Computed values

| Compound | Symmetry | Method | Calculated band gap E$_{g}$ [eV] |
|---|---|---|---|
| orthorhombic BiSbO$_{2}$Se | Cmmm | B3PW91 | 1.00 |
| monoclinic ZnMgLi$_{2}$Na$_{2}$Te$_{4}$ | Cm | HSE06 | 2.04 |